| Formula | Symmetry | System | Method | Result |
|---|---|---|---|---|
| GdPRh | I4₁md | - | PBEsol+DMFT | max. long-lived d moment (PM state) 0.025 μB; largest instantaneous d-shell magnetic moment 1.169 μB; quasiparticle mass enhancement 1.042 |
| AgGaMn₂Te₄ | I-42m | with the lattice vectors of AgCd₂GaTe₄ | PBEsol+DMFT | max. long-lived d moment (PM state) 4.368 μB; largest instantaneous d-shell magnetic moment 4.418 μB |
| GeNiO₃ | R-3 | R-3 ordered phase, 25% dissimilar pairs | PBEsol+DMFT | max. long-lived d moment (PM state) 1.885 μB; largest instantaneous d-shell magnetic moment 1.917 μB |
| Br₄Cl₂In₂Pd | I4/mmm | - | PBEsol+DMFT | max. long-lived d moment (PM state) 0.038 μB; largest instantaneous d-shell magnetic moment 1.021 μB; quasiparticle mass enhancement 1.021 |
| MoReSe₄ | Cmm2 | - | PBEsol+DMFT | max. long-lived d moment (PM state) 0.095 μB; largest instantaneous d-shell magnetic moment 1.763 μB; quasiparticle mass enhancement 1.042 |
| Fe2Rh5Pt | I4/mmm | -1.5% biaxial strain in the (001) plane | PBEsol+DMFT | max. long-lived d moment (PM state) 2.588 μB; largest instantaneous d-shell magnetic moment 2.849 μB |
| Cr3Si-type PtV₃ | - | uniaxial [111] strain of -3% | PBEsol+DMFT | max. long-lived d moment (PM state) 0.281 μB; largest instantaneous d-shell magnetic moment 1.903 μB; quasiparticle mass enhancement 1.318 |
| Al₆MoNb | P4/mmm | - | PBEsol+DMFT | max. long-lived d moment (PM state) 0.463 μB; largest instantaneous d-shell magnetic moment 1.754 μB; quasiparticle mass enhancement 1.374 |
| Ga₄NbO₈ | C2/m | - | PBEsol+DMFT | max. long-lived d moment (PM state) 0.221 μB; largest instantaneous d-shell magnetic moment 1.431 μB; quasiparticle mass enhancement 1.197 |
| CoCu₄PdZn₆ | I4/mmm | - | PBEsol+DMFT | max. long-lived d moment (PM state) 0.313 μB; largest instantaneous d-shell magnetic moment 1.352 μB; quasiparticle mass enhancement 1.250 |
| Bi₂PTi₆ | P-62m | - | PBEsol+DMFT | max. long-lived d moment (PM state) 0.235 μB; largest instantaneous d-shell magnetic moment 1.687 μB; quasiparticle mass enhancement 1.252 |
| B₂Rh | Pmmn | - | PBEsol+DMFT | max. long-lived d moment (PM state) 0.080 μB; largest instantaneous d-shell magnetic moment 1.289 μB; quasiparticle mass enhancement 1.048 |
| CaCoNiSn₂ | I-4m2 | - | PBEsol+DMFT | max. long-lived d moment (PM state) 0.503 μB; largest instantaneous d-shell magnetic moment 1.450 μB; quasiparticle mass enhancement 1.633 |
| Co₃GeOs₂ | P-3m1 | with the lattice vectors of Fe₂Co₃Ge | PBEsol+DMFT | max. long-lived d moment (PM state) 0.295 μB; largest instantaneous d-shell magnetic moment 1.423 μB; quasiparticle mass enhancement 1.358 |
| NiPdSi | P4/nmm | - | PBEsol+DMFT | max. long-lived d moment (PM state) 0.047 μB; largest instantaneous d-shell magnetic moment 0.982 μB; quasiparticle mass enhancement 1.142 |
| Ge₃Hf₂Nb₂ | R-3m | - | PBEsol+DMFT | max. long-lived d moment (PM state) 0.055 μB; largest instantaneous d-shell magnetic moment 1.700 μB; quasiparticle mass enhancement 1.067 |
| Cs₂F₆KMo | Fm-3m | - | PBEsol+DMFT | max. long-lived d moment (PM state) 2.859 μB; largest instantaneous d-shell magnetic moment 2.953 μB |
| post-perovskite Fe₂O₃ | Cmcm | -2.4% (010) biaxial strain | PBEsol+DMFT | max. long-lived d moment (PM state) 4.728 μB; largest instantaneous d-shell magnetic moment 4.753 μB |
| Cu₅NiRh₄ | P3m1 | - | PBEsol+DMFT | max. long-lived d moment (PM state) 0.322 μB; largest instantaneous d-shell magnetic moment 1.292 μB; quasiparticle mass enhancement 1.445 |
| CoRu₇ | R-3m | - | PBEsol+DMFT | max. long-lived d moment (PM state) 0.934 μB; largest instantaneous d-shell magnetic moment 1.675 μB; quasiparticle mass enhancement 1.633 |
| Ti3Pd2PtIn3 | P-62m | +3.6% uniaxial strain along [0001], other dimensions held | PBEsol+DMFT | max. long-lived d moment (PM state) 0.458 μB; largest instantaneous d-shell magnetic moment 1.687 μB; quasiparticle mass enhancement 1.488 |
| NNi₂ | P4₂/mnm | - | PBEsol+DMFT | max. long-lived d moment (PM state) 0.133 μB; largest instantaneous d-shell magnetic moment 1.111 μB; quasiparticle mass enhancement 1.446 |
| WCo7 | Fm-3m | on the lattice of WCu7 | PBEsol+DMFT | max. long-lived d moment (PM state) 1.290 μB; largest instantaneous d-shell magnetic moment 1.800 μB; quasiparticle mass enhancement 2.424 |
| BaFePtO6 | P-31c | on the lattice of BaRuPtO6 | PBEsol+DMFT | max. long-lived d moment (PM state) 2.674 μB; largest instantaneous d-shell magnetic moment 3.004 μB |